DFT results

formula, space group, case, expt., functional, result
Sr2Cu3O6, C2/m, -, -, PBE, maximum local moment m_max 0.15 Bohr magnetons; saturation magnetic polarisation J_s 0.00 T; absolute spin polarisation at the Fermi level 0.0 %; energy of the lowest non-ferromagnetic order relative to the ferromagnetic state -2.6 meV per magnetic atom
CePt5Al2, I4/mmm, -, -, r²SCAN, calculated density 14.87 g/cc; crystal binding energy relative to isolated atoms 6.01 eV/atom
orthorhombic VCoNi2, Cmcm, non-spin-polarized, -, r²SCAN, mean atomic volume 10.7 Å3/atom
hexagonal NaTaSe2, P6_3/mmc, -, -, HSEsol, formation energy per atom -1.13 eV/atom
monoclinic Ca3Mg5Si4, Pm, -, -, HSE06, computed energy band gap 0.00 eV
LiCdVO4, Cmcm, -, -, r²SCAN, calculated density 4.53 g/cc; formation energy with respect to competing phases -10 meV per atom; crystal binding energy relative to isolated atoms 4.91 eV/atom
LiBO2, P21/c, -, formation enthalpy = -1019.2 kJ/mol (298.15 K), r2SCAN+rVV10, formation energy per atom -2.57 eV/atom
trigonal lanthanum fluoride, -, "ion: F, by: vacancy", -, the learned potential PET-MAD (on structures that it relaxed and DFT didn't), F vacancy migration barrier from a machine-learned potential 0.27 eV; ML-potential V_F diffusion barrier E_mig for transport in all three directions 0.30 eV